Simulation summary

LDA predicts that an atomically thin sheet of InTe has an ionization potential of 5.51 eV.